When BaAu<sub>2</sub>SnBi (space group P2<sub>1</sub>/m, #11) is calculated with r2SCAN+rVV10, the density is 10.5 g/cm³.
We ran r2SCAN meta-GGA on Y<sub>6</sub>VO<sub>12</sub> (space group R-3, #148) and found that its density is 5.17 g/cm³.
We ran r2SCAN meta-GGA on Ca<sub>8</sub>Au<sub>2</sub>Bi (space group C2/m, #12) (remark: elastically unstable) and found that its density is 4.27 g/cm³.
We ran r2SCAN meta-GGA on ScMoGe (space group P4/nmm, #129) (remark: elastically unstable) and found that its density is 6.69 g/cm³.
When BaZrGeO5 (space group C2/c) is calculated with r2SCAN meta-GGA (remark: elastically unstable), the density is 5.26 g/cm³.
We ran r2SCAN meta-GGA on Sc<sub>2</sub>CoAs<sub>2</sub> (space group P6<sub>3</sub>/mmc, #194) and found that its density is 5.66 g/cm³.
When BaSr<sub>2</sub>Sn<sub>3</sub>O<sub>9</sub> (space group C2, #5) is calculated with r2SCAN meta-GGA, the density is 6.63 g/cm³.
When Ti<sub>3</sub>V<sub>5</sub>O<sub>16</sub> (space group Cm, #8) is calculated with r2SCAN+U, the density is 4.14 g/cm³.